mullite-type Bi2Fe2Al2O9 / HSE / computed min. direct gap 3.78 eV / computed Eg^SOC 3.66 eV
CaPb(CO3)2 (space group R-3, rhombohedral) / r²SCAN / CBM effective mass 1.50 m_0